Zr10CrW (P-1), +1.6% biaxial strain in the (001) plane
functional: r2SCAN+SOC
density of states N(E) averaged over approximately EF ± 0.4 eV: 1.289 states/eV per atom